Relaxed structures from a DFT study of these cases:
- W on Zn's site with added H near the interface of amorphous Al2O3 on amorphous InGaZn4O7
- W on Zn's site near the interface of amorphous Al2O3 on amorphous InGaZn4O7

They can include metastable forms and reference structures, such as a clean host or a free molecule. Learned potentials proposed many of the starting structures, and made any amorphous part.

A periodic cell (Al52Ga11In11O155WZn43, charge +4), relaxed in r2SCAN:
273
Lattice="11 0 0 0 11 0 0 0 25.5228" pbc="T T T"
O 2.16 0.305 0.047
Al 3.591 1.339 0.103
Zn 3.539 4.383 0.053
Zn 0.525 1.302 0.203
O 5.5 3.902 0.192
O 8.541 7.733 0.204
Al 10.677 4.555 0.375
Zn 2.243 6.958 0.409
Zn 10.506 7.887 0.374
Zn 5.094 8.638 0.4
Ga 6.64 0.496 0.512
O 6.996 9.725 0.606
In 7.533 5.807 0.657
O 3.223 8.836 0.819
Zn 8.589 2.333 1.413
O 2.983 5.574 1.47
O 6.016 7.181 1.482
O 3.851 1.885 1.778
O 10.393 1.566 1.853
O 6.829 1.378 2.123
O 7.718 4.006 2.089
O 0.901 7.581 2.062
In 7.735 8.451 2.141
In 5.645 3.188 2.244
O 10.836 4.457 2.188
Zn 4.447 6.499 2.39
Zn 1.356 5.685 2.604
Zn 2.356 8.883 2.624
O 8.759 6.645 2.662
Zn 10.661 10.899 2.792
O 9.495 9.377 3.001
Ga 2.996 0.917 3.117
O 1.618 10.644 3.084
Zn 0.31 2.754 3.177
O 4.808 4.842 3.369
Zn 10.44 7.652 3.399
In 8.948 4.803 3.634
O 3.77 7.869 3.655
O 6.928 9.579 3.694
Zn 6.243 0.539 3.779
O 4.348 10.911 3.859
O 2.07 2.329 4.033
O 5.325 2.431 4.333
Zn 5.228 8.934 4.422
O 1.939 5.399 4.497
Ga 8.612 10.022 4.646
In 3.429 3.806 4.715
O 10.244 0.16 4.817
O 10.189 3.337 4.766
Zn 5.72 5.703 4.812
O 0.858 8.269 4.757
Zn 2.555 7.27 5.066
Zn 0.985 10.214 5.132
O 7.516 4.929 5.24
O 9.875 6.259 5.154
O 7.615 0.509 5.364
O 6.294 7.315 5.581
Zn 4.255 0.452 5.748
Zn 9.335 1.639 5.834
In 0.363 4.81 5.801
Ga 8.068 6.805 5.909
O 8.789 8.67 5.919
In 6.433 3.097 5.959
O 2.383 0.212 6.16
O 4.773 4.513 6.199
O 5.112 9.721 6.222
Zn 1.31 1.736 6.368
In 10.681 7.871 6.486
O 1.857 3.561 6.719
O 3.155 7.703 6.867
Zn 6.6 10.805 6.917
O 5.339 1.498 7.109
O 8.068 2.599 7.147
Zn 5.147 8.043 7.142
O 0.67 9.464 7.255
O 10.673 1.591 7.436
Zn 2.645 9.615 7.437
O 0.55 6.171 7.471
O 8.644 6.838 7.742
Zn 4.677 5.071 8.017
Zn 2.301 6.729 8.275
Zn 10.934 10.867 8.307
Zn 9.653 2.945 8.449
O 5.588 6.776 8.533
Zn 4.112 1.091 8.626
Zn 6.866 2.175 8.633
Ga 1.942 3.653 8.591
O 6.776 10.009 8.647
In 8.204 8.579 8.842
O 3.824 10.2 8.845
Zn 10.22 5.779 8.922
Zn 7.229 5.685 9.008
O 5.909 3.975 9.067
O 3.064 5.025 9.132
O 2.627 2.129 9.305
O 8.749 4.561 9.299
O 0.323 3.945 9.403
O 9.463 10.119 9.486
O 1.159 10.545 9.814
O 5.561 1.471 10.015
O 8.539 2.102 9.958
O 2.625 7.455 10.051
O 10.556 7.141 10.292
Zn 5.588 7.535 10.333
O 7.58 7.275 10.391
Zn 5.867 10.524 10.367
In 2.926 9.534 10.612
Ga 8.752 0.431 10.671
Ga 5.479 3.171 10.708
In 1.511 1.288 10.862
Ga 8.516 3.708 11.011
Zn 3.47 5.577 11.032
Zn 10.74 9.623 10.985
Ga 1.16 7.191 11.142
Zn 0.443 4.406 11.32
O 4.897 9.072 11.306
O 10.371 0.573 11.597
O 6.842 3.979 11.627
O 7.361 10.807 11.615
Zn 9.036 7.013 11.668
O 9.645 4.931 11.844
O 5.027 6.345 11.843
O 2.832 0.148 12.031
O 4.168 3.521 12.032
O 1.259 8.799 11.99
O 1.744 5.702 12.133
O 0.85 2.744 12.197
O 9.49 8.8 12.508
Zn 6.533 5.519 12.74
O 8.635 2.395 12.902
Ga 10.348 1.836 12.956
Zn 4.782 7.973 12.987
Zn 7.771 9.543 12.955
O 5.715 1.882 13.599
O 8.066 6.355 13.617
Zn 0.111 8.706 13.566
Al 2.934 0.044 13.742
W 4.447 3.155 13.849
Zn 9.626 5.252 13.787
O 3.084 7.455 13.923
Al 1.99 6.039 14.016
Ga 7.461 1.674 14.065
O 6.448 8.508 14.056
O 3.177 1.743 14.185
Zn 1.445 2.875 14.19
O 2.917 4.389 14.214
O 0.269 6.876 14.163
O 0.315 1.18 14.312
O 5.747 4.465 14.262
O 4.181 9.928 14.436
O 10.733 3.938 14.474
O 7.348 10.81 14.6
O 1.644 9.951 14.689
Al 7.617 7.445 14.99
Al 2.983 8.734 15.101
Al 5.817 9.935 15.242
Al 0.426 0.047 15.592
O 9.12 7.878 15.834
O 7.987 1.879 15.851
O 4.522 3.152 15.941
O 1.662 5.82 15.857
O 9.799 10.415 15.938
Al 5.921 4.99 16.034
Al 0.144 6.822 15.964
Al 8.226 0.173 16.146
O 4.287 5.692 16.123
Al 10.915 4.012 16.212
Al 2.966 4.442 16.215
O 6.707 6.572 16.169
O 1.576 3.224 16.257
O 5.402 0.252 16.526
O 10.129 5.584 16.666
O 3.212 8.278 16.73
O 6.411 9.01 16.659
O 7.442 4.3 16.837
O 0.455 8.309 16.936
Al 9.804 8.985 17.008
O 0.917 0.58 17.091
Al 4.882 1.838 17.113
O 9.934 3.072 17.26
Al 8.05 2.695 17.489
Al 1.654 2.02 17.586
Al 8.614 5.415 17.606
Al 3.581 6.463 17.582
Al 6.424 7.539 17.808
O 7.774 10.944 17.811
O 3.333 1.561 17.93
O 3.074 4.69 17.988
Al 1.931 8.618 17.977
Al 6.093 10.296 18.004
O 6.202 2.495 18.135
O 5.09 6.545 18.5
O 7.8 6.663 18.541
O 2.393 7.119 18.691
O 9.555 9.436 18.684
O 2.298 10.068 18.847
O 8.844 1.908 18.998
O 1.12 2.949 18.964
Al 10.229 3.107 19.134
O 9.117 4.573 19.133
O 5.909 8.853 19.052
O 5.159 0.235 19.318
Al 8.988 0.159 19.286
Al 3.385 0.396 19.288
Al 2.522 4.175 19.585
Al 5.777 3.111 19.733
O 3.975 3.083 20.127
O 6.476 4.709 20.088
O 1.113 5.288 20.109
O 0.758 8.438 20.068
Al 10.021 8.507 20.098
Al 8.165 5.645 20.204
Al 5.207 5.928 20.155
O 10.692 0.275 20.276
Al 2.012 6.934 20.4
Al 1.21 10.172 20.436
O 9.339 7 20.492
Al 5.024 8.648 20.593
O 7.793 10.809 20.582
O 3.569 5.559 20.665
O 2.467 0.453 20.803
Al 6.15 0.358 20.913
O 10.516 3.036 20.963
O 3.3 8.321 21.002
O 5.97 2.091 21.16
O 5.871 7.182 21.21
Al 0.545 4.368 21.472
Al 10.75 1.439 21.7
O 9.556 9.191 21.675
O 5.286 10.002 21.656
Al 4.316 2.615 21.869
O 2.169 3.767 22.055
O 8.369 5.557 22.061
O 1.819 6.64 22.181
Al 9.036 7.294 22.23
Al 8.422 10.478 22.262
O 0.978 10.053 22.351
Al 3.281 5.321 22.549
Al 2.369 0.319 22.599
O 9.242 1.127 22.55
O 3.994 1.135 22.777
O 4.715 4.08 22.83
Al 2.971 8.069 22.789
O 6.836 0.322 23
O 1.076 1.602 22.961
O 10.769 4.811 23.009
O 7.635 7.948 23.027
Al 5.974 7.23 23.111
O 4.212 6.821 23.174
O 10.439 7.494 23.323
O 7.542 3.379 23.423
Al 8.943 4.578 23.378
Al 10.632 9.317 23.386
Al 5.061 10.572 23.407
O 3.257 9.849 23.52
Al 7.899 1.663 23.566
Al 0.816 6.341 23.701
Al 1.649 3.241 23.797
O 8.972 9.944 23.926
Al 6.031 4.215 24.019
O 2.275 5.074 24.116
O 5.752 8.873 24.114
O 6.53 5.879 24.228
O 1.944 7.855 24.271
Al 7.702 8.889 24.578
O 3.035 2.715 24.77
Al 2.127 9.564 25.05
O 5.029 0.419 25.125
O 0.401 3.141 25.14
O 0.3 9.545 25.1
O 9.059 4.706 25.172
O 8.013 1.47 25.294
O 0.334 6.12 25.46

A periodic cell (Al52Ga11In11O155WZn43, charge +3, net moment 1 μB), relaxed in r2SCAN:
273
Lattice="11 0 0 0 11 0 0 0 25.5228" pbc="T T T"
O 2.169 0.319 0.043
Zn 3.556 4.406 0.038
Al 3.603 1.354 0.079
Zn 0.54 1.326 0.197
O 5.52 3.926 0.181
O 8.54 7.74 0.193
Al 10.684 4.578 0.373
Zn 2.243 6.965 0.4
Zn 10.506 7.899 0.382
Zn 5.09 8.639 0.394
Ga 6.646 0.505 0.503
In 7.533 5.811 0.646
O 6.994 9.732 0.607
O 3.216 8.841 0.812
Zn 8.605 2.336 1.41
O 2.991 5.585 1.466
O 6.018 7.188 1.469
O 3.897 1.893 1.746
O 10.408 1.577 1.847
O 6.85 1.383 2.116
O 7.737 4.011 2.084
O 0.895 7.589 2.08
In 7.742 8.454 2.136
In 5.667 3.198 2.239
O 10.845 4.475 2.183
Zn 4.457 6.504 2.391
Zn 1.367 5.699 2.612
Zn 2.359 8.887 2.63
O 8.759 6.651 2.65
Zn 10.682 10.909 2.789
O 9.511 9.389 2.986
Ga 3.016 0.936 3.079
O 1.636 10.66 3.075
Zn 0.329 2.77 3.176
O 4.85 4.86 3.374
Zn 10.45 7.663 3.443
In 8.962 4.819 3.637
O 3.778 7.873 3.651
O 6.934 9.569 3.696
Zn 6.265 0.533 3.766
O 4.362 10.925 3.822
O 2.116 2.374 3.943
O 5.352 2.433 4.332
Zn 5.23 8.932 4.437
O 1.96 5.416 4.501
Ga 8.635 10.025 4.633
In 3.445 3.82 4.695
O 10.262 0.169 4.817
O 10.203 3.346 4.76
Zn 5.737 5.738 4.84
O 0.895 8.306 4.792
O 9.917 6.274 5.129
Zn 2.587 7.282 5.093
Zn 1.012 10.252 5.142
O 7.536 4.954 5.249
O 7.628 0.491 5.361
O 6.327 7.342 5.627
Zn 4.279 0.517 5.696
In 0.38 4.816 5.802
Zn 9.368 1.633 5.853
Ga 8.11 6.828 5.925
O 8.851 8.662 5.87
In 6.451 3.113 5.963
O 2.414 0.245 6.155
O 4.779 4.517 6.183
O 5.03 9.739 6.206
In 10.721 7.901 6.531
Zn 1.343 1.706 6.579
O 1.856 3.559 6.733
O 3.233 7.682 6.88
Zn 6.595 10.767 6.882
O 5.37 1.484 7.093
O 8.099 2.601 7.126
Zn 5.268 8.117 7.242
O 0.756 9.467 7.332
Zn 2.772 9.604 7.376
O 10.662 1.551 7.502
O 0.576 6.172 7.471
O 8.726 6.86 7.742
Zn 4.674 5.101 7.994
Zn 2.317 6.752 8.276
Zn 10.978 10.833 8.415
Zn 9.671 2.932 8.493
O 6.691 9.725 8.493
Zn 4.124 1.117 8.616
Zn 6.897 2.183 8.62
Ga 1.955 3.702 8.608
O 5.611 6.742 8.57
Zn 10.222 5.771 8.936
O 3.848 10.219 8.874
O 5.896 3.942 8.997
Zn 7.228 5.635 9.036
In 8.281 8.531 8.968
O 3.09 5.051 9.144
O 2.629 2.148 9.274
O 8.757 4.534 9.314
O 0.337 3.974 9.417
O 9.466 10.134 9.527
O 5.594 1.448 9.979
O 8.513 2.09 9.963
O 2.58 7.469 10.048
O 1.154 10.64 9.975
Zn 5.781 10.401 10.186
O 10.502 7.153 10.294
O 7.582 7.192 10.422
Zn 5.612 7.45 10.402
Ga 5.443 3.163 10.647
In 2.907 9.517 10.63
Ga 8.673 0.429 10.711
In 1.66 1.353 10.97
Ga 8.502 3.68 11.06
Zn 3.459 5.589 11.07
Ga 1.108 7.23 11.139
Zn 10.709 9.729 11.161
Zn 0.446 4.408 11.348
O 4.865 8.989 11.299
O 7.281 10.576 11.436
O 6.791 4.007 11.546
O 10.202 0.57 11.729
Zn 9.011 7.007 11.731
O 3.255 0.272 11.816
O 9.645 4.921 11.852
O 5.039 6.279 11.942
O 4.13 3.577 11.959
O 1.238 8.817 12.024
O 1.726 5.742 12.118
O 0.773 2.718 12.215
O 9.459 8.766 12.596
Zn 6.541 5.417 12.82
O 8.476 2.44 12.852
Ga 10.202 1.884 13.04
Zn 4.812 7.943 13.019
Zn 7.773 9.656 13.024
Al 4.028 0.447 13.345
O 5.485 1.612 13.515
O 8.067 6.314 13.622
Zn 0.072 8.661 13.668
W 4.317 3.195 13.801
Zn 9.726 5.315 13.788
O 3.079 7.528 13.88
O 3.058 1.762 14.026
Al 2.024 6.098 14.026
Ga 7.192 2.207 14.133
O 6.444 8.469 14.085
Zn 1.367 2.753 14.226
O 2.803 4.418 14.182
O 0.248 6.732 14.2
O 0.147 1.163 14.368
O 6.143 4.013 14.357
O 4.235 10.006 14.363
O 10.553 3.767 14.452
O 7.273 10.808 14.6
O 1.301 9.637 14.845
Al 7.655 7.432 14.973
Al 2.899 8.89 14.982
Al 5.85 9.881 15.27
Al 0.375 10.974 15.572
O 7.87 1.942 15.83
O 9.161 7.816 15.837
O 4.346 3.016 15.861
O 1.83 5.959 15.916
Al 6.045 4.938 16.02
O 4.385 5.564 16.044
Al 0.203 6.766 16.034
O 9.729 10.406 15.987
Al 8.183 0.226 16.055
O 6.757 6.543 16.149
Al 10.764 3.834 16.18
Al 2.957 4.402 16.175
O 1.491 3.247 16.252
O 5.337 0.191 16.557
O 3.239 8.352 16.609
O 10.178 5.471 16.653
O 6.509 9.006 16.689
O 7.476 4.278 16.936
O 0.916 0.561 17.047
Al 9.777 8.963 17.018
Al 4.801 1.795 17.084
O 0.398 8.219 17.074
O 9.856 2.926 17.305
Al 3.569 6.462 17.442
Al 7.968 2.616 17.549
Al 1.608 2.008 17.573
Al 8.664 5.404 17.629
O 7.746 0.097 17.777
Al 6.446 7.53 17.791
O 3.087 4.687 17.938
Al 1.978 8.639 17.875
O 3.283 1.558 17.953
Al 6.109 10.309 18.01
O 6.108 2.496 18.103
O 5.081 6.547 18.416
O 7.818 6.657 18.533
O 2.455 7.162 18.64
O 9.478 9.457 18.688
O 2.276 10.053 18.838
O 1.087 2.961 18.946
O 5.919 8.854 19.046
O 8.744 1.964 19.138
Al 10.195 3.095 19.168
O 9.186 4.614 19.163
O 5.138 0.223 19.331
Al 8.948 0.189 19.281
Al 3.365 0.376 19.28
Al 2.514 4.193 19.526
Al 5.736 3.125 19.712
O 3.945 3.106 20.115
O 6.468 4.718 20.052
O 1.131 5.306 20.084
Al 5.2 5.951 20.084
O 0.739 8.43 20.113
Al 10.005 8.532 20.088
Al 8.165 5.658 20.2
O 10.681 0.287 20.258
Al 2.024 6.966 20.352
Al 1.198 10.163 20.421
O 9.312 7.032 20.49
O 3.576 5.585 20.634
Al 5.027 8.664 20.578
O 7.765 10.804 20.58
O 2.452 0.447 20.796
Al 6.129 0.376 20.915
O 10.536 3.042 20.985
O 3.3 8.347 20.988
O 5.937 2.11 21.143
O 5.867 7.184 21.178
Al 0.568 4.386 21.453
Al 10.755 1.436 21.7
O 9.552 9.212 21.678
O 5.286 10.005 21.663
Al 4.281 2.64 21.856
O 2.185 3.779 22.056
O 8.374 5.568 22.058
O 1.828 6.651 22.157
Al 9.034 7.312 22.224
Al 8.408 10.485 22.256
O 0.96 10.082 22.354
O 9.241 1.128 22.544
Al 3.288 5.345 22.521
Al 2.361 0.329 22.59
O 3.981 1.152 22.768
O 4.716 4.097 22.82
Al 2.968 8.082 22.768
O 6.828 0.344 22.992
O 1.079 1.619 22.965
O 10.787 4.829 22.995
O 7.628 7.966 23.011
Al 5.973 7.239 23.085
O 4.214 6.842 23.155
O 10.438 7.508 23.317
O 7.554 3.393 23.412
Al 8.962 4.587 23.365
Al 10.62 9.333 23.381
Al 5.058 10.581 23.401
O 3.252 9.862 23.512
Al 7.902 1.675 23.556
Al 0.824 6.361 23.683
Al 1.653 3.266 23.791
O 8.958 9.956 23.927
Al 6.04 4.231 23.998
O 2.286 5.099 24.106
O 5.752 8.883 24.112
O 6.53 5.897 24.211
O 1.946 7.868 24.256
Al 7.692 8.895 24.573
O 3.038 2.737 24.764
Al 2.125 9.574 25.04
O 5.038 0.43 25.109
O 0.408 3.165 25.136
O 0.298 9.555 25.098
O 9.069 4.724 25.159
O 8.017 1.485 25.285
O 0.343 6.141 25.451

A periodic cell (Al52Ga11In11O155WZn43, charge +1, net moment 1 μB), relaxed in r2SCAN:
273
Lattice="11 0 0 0 11 0 0 0 25.5228" pbc="T T T"
Al 3.61 1.362 0.049
Zn 3.553 4.4 0.055
Zn 0.539 1.333 0.216
O 5.508 3.909 0.173
O 8.543 7.753 0.178
Al 10.669 4.579 0.356
Zn 2.219 6.981 0.409
Zn 10.496 7.901 0.441
Zn 5.074 8.64 0.402
Ga 6.627 0.502 0.523
O 6.986 9.731 0.601
In 7.542 5.809 0.678
O 3.194 8.853 0.805
Zn 8.606 2.306 1.426
O 2.978 5.596 1.449
O 6 7.197 1.438
O 3.935 1.881 1.706
O 10.404 1.543 1.834
O 6.859 1.368 2.129
O 7.736 3.979 2.064
O 10.838 4.462 2.147
O 0.87 7.589 2.072
In 7.734 8.444 2.141
In 5.681 3.188 2.28
Zn 4.455 6.503 2.385
Zn 1.347 5.677 2.6
O 8.698 6.592 2.57
Zn 2.347 8.88 2.654
Zn 10.694 10.888 2.812
Ga 3.039 0.942 3.049
O 9.527 9.342 2.995
O 1.658 10.671 3.039
Zn 0.329 2.763 3.166
O 4.868 4.863 3.333
Zn 10.477 7.647 3.493
In 8.943 4.797 3.629
O 3.79 7.886 3.629
O 6.949 9.558 3.694
Zn 6.33 0.581 3.831
O 2.145 2.408 3.829
O 4.409 10.954 3.784
O 5.419 2.47 4.424
Zn 5.217 8.983 4.435
O 1.936 5.436 4.466
O 10.189 3.341 4.714
In 3.429 3.831 4.676
Ga 8.656 9.986 4.653
O 10.29 0.141 4.817
Zn 5.732 5.778 4.823
O 0.961 8.364 4.79
O 9.948 6.322 5.053
Zn 2.62 7.253 5.084
Zn 1.071 10.317 5.165
O 7.552 5.007 5.253
O 7.662 0.428 5.363
Zn 4.339 0.636 5.633
O 6.366 7.394 5.587
In 0.365 4.801 5.777
Zn 9.421 1.596 5.864
Ga 8.142 6.835 5.904
O 8.913 8.655 5.924
O 2.486 0.29 6.132
O 4.66 4.679 6.101
In 6.447 3.269 6.166
O 4.972 9.774 6.217
In 10.816 7.946 6.538
O 1.868 3.575 6.699
O 3.289 7.674 6.845
Zn 1.469 1.673 6.862
Zn 6.601 10.789 6.882
O 5.42 1.472 7.078
O 8.21 2.495 7.115
Zn 5.344 8.116 7.214
Zn 2.948 9.623 7.291
O 0.876 9.477 7.398
O 0.597 6.174 7.454
O 10.719 1.485 7.578
O 8.69 6.768 7.735
Zn 4.691 5.135 7.973
O 6.247 4.026 8.242
Zn 2.36 6.786 8.247
O 6.705 9.633 8.422
Zn 9.702 2.886 8.486
Zn 0.023 10.783 8.501
Zn 4.202 1.163 8.55
Ga 1.994 3.801 8.555
O 5.601 6.767 8.572
Zn 6.983 2.29 8.706
Zn 7.308 5.59 8.832
Zn 10.276 5.724 8.925
O 3.864 10.278 8.925
O 2.603 2.125 9.032
In 8.283 8.448 8.975
O 3.158 5.071 9.176
O 8.833 4.472 9.355
O 0.425 3.985 9.465
O 9.468 10.06 9.577
O 5.665 1.415 9.918
O 8.568 2.026 10.033
O 2.491 7.574 9.96
Zn 5.688 10.235 10.059
O 1.102 10.793 10.153
O 10.501 7.105 10.291
O 7.553 7.104 10.419
Zn 5.56 7.319 10.417
In 2.844 9.545 10.631
Ga 8.559 0.321 10.691
In 1.899 1.541 10.904
Ga 8.482 3.662 11.06
Ga 1.13 7.194 11.107
Zn 3.502 5.248 11.157
Zn 10.703 9.742 11.233
Ga 5.482 2.517 11.319
O 4.778 8.876 11.288
O 6.685 3.906 11.386
Zn 0.411 4.395 11.393
O 7.126 10.488 11.379
Zn 9.008 6.946 11.688
O 3.372 0.328 11.76
O 3.91 3.375 11.864
O 9.604 4.917 11.884
O 9.823 0.294 12.027
O 4.995 6.168 12.008
O 1.203 8.776 12.04
O 1.732 5.722 12.13
O 0.679 2.62 12.176
Zn 6.553 5.316 12.749
O 9.383 8.629 12.659
O 8.475 2.547 12.912
Ga 10.149 1.78 13.007
Zn 4.778 7.881 13.004
Zn 7.748 9.639 12.979
O 5.543 1.653 13.165
Al 4.049 0.48 13.33
O 7.991 6.222 13.67
Zn 0.024 8.627 13.674
Zn 9.679 5.307 13.815
W 4.28 3.271 13.879
O 3.052 7.537 13.908
Al 1.998 6.106 14.046
O 3.107 1.735 14.117
Ga 7.167 2.198 14.141
O 6.409 8.46 14.092
Zn 1.359 2.747 14.207
O 2.712 4.426 14.261
O 0.247 6.732 14.258
O 4.217 10.035 14.347
O 0.092 1.234 14.428
O 6.143 3.972 14.377
O 10.644 3.868 14.486
O 7.206 10.846 14.572
O 1.26 9.669 14.82
Al 7.607 7.397 14.962
Al 2.864 8.93 14.962
Al 5.815 9.865 15.254
Al 0.334 10.989 15.572
O 7.834 1.938 15.844
O 9.086 7.812 15.86
Al 8.129 0.217 16.046
O 4.365 3.083 15.979
Al 5.997 4.912 16.04
O 4.354 5.587 16.042
O 1.849 6.003 16.002
O 9.682 10.408 15.97
Al 0.217 6.764 16.077
Al 10.781 3.857 16.208
Al 2.945 4.386 16.213
O 6.715 6.529 16.17
O 1.486 3.233 16.299
O 5.318 0.203 16.558
O 3.204 8.422 16.601
O 10.179 5.49 16.713
O 6.461 9.011 16.687
O 7.45 4.277 16.952
Al 9.732 8.966 17.005
O 0.876 0.542 17.066
Al 4.785 1.798 17.117
O 0.363 8.25 17.071
O 9.837 2.946 17.306
Al 3.502 6.472 17.42
Al 1.583 1.986 17.593
Al 7.954 2.622 17.554
Al 8.635 5.411 17.635
O 7.724 0.079 17.776
Al 6.407 7.524 17.779
Al 1.95 8.676 17.862
O 3.259 1.543 17.975
O 3.072 4.699 17.973
Al 6.082 10.306 18.007
O 6.109 2.476 18.136
O 5.026 6.569 18.411
O 7.773 6.653 18.545
O 2.414 7.193 18.629
O 9.462 9.459 18.684
O 2.247 10.063 18.859
O 1.066 2.948 18.968
O 5.907 8.854 19.047
O 8.738 1.954 19.129
Al 10.174 3.101 19.17
O 9.146 4.61 19.174
O 5.12 0.217 19.342
Al 8.931 0.183 19.274
Al 3.348 0.372 19.304
Al 2.496 4.193 19.551
Al 5.719 3.126 19.725
O 3.93 3.099 20.129
O 6.433 4.724 20.05
O 1.102 5.316 20.077
Al 5.166 5.957 20.069
O 0.717 8.435 20.132
Al 9.986 8.536 20.085
Al 8.13 5.669 20.2
O 10.666 0.29 20.265
Al 1.999 6.976 20.344
Al 1.176 10.166 20.442
O 9.293 7.035 20.481
O 3.549 5.584 20.631
Al 5.014 8.66 20.576
O 7.752 10.806 20.576
O 2.438 0.442 20.817
Al 6.12 0.374 20.928
O 10.504 3.052 20.988
O 3.287 8.346 20.981
O 5.929 2.109 21.152
O 5.849 7.178 21.171
Al 0.538 4.4 21.45
Al 10.737 1.446 21.701
O 9.53 9.215 21.669
O 5.274 9.998 21.662
Al 4.279 2.637 21.868
O 2.157 3.791 22.038
O 8.346 5.579 22.05
O 1.812 6.657 22.149
Al 9.018 7.321 22.217
Al 8.398 10.489 22.254
O 0.937 10.089 22.37
O 9.223 1.135 22.542
Al 3.268 5.346 22.52
Al 2.343 0.333 22.611
O 3.97 1.15 22.773
O 4.703 4.102 22.816
Al 2.956 8.08 22.764
O 1.066 1.632 22.949
O 6.816 0.343 22.973
O 10.758 4.847 22.983
O 7.612 7.978 23.001
O 4.202 6.841 23.146
Al 5.963 7.236 23.089
O 10.425 7.514 23.297
O 7.534 3.394 23.399
Al 8.933 4.6 23.361
Al 10.606 9.33 23.4
Al 5.05 10.563 23.404
O 3.243 9.853 23.498
Al 7.882 1.677 23.559
Al 0.807 6.369 23.682
Al 1.64 3.275 23.784
O 8.946 9.962 23.922
Al 6.025 4.237 24.009
O 2.267 5.099 24.094
O 5.735 8.879 24.109
O 6.527 5.899 24.207
O 1.933 7.869 24.248
Al 7.684 8.896 24.578
O 3.032 2.748 24.745
Al 2.111 9.575 25.037
O 5.036 0.419 25.091
O 0.392 3.165 25.114
O 9.056 4.73 25.142
O 0.287 9.548 25.106
O 7.99 1.481 25.282
O 0.325 6.146 25.438
O 2.166 0.335 25.497
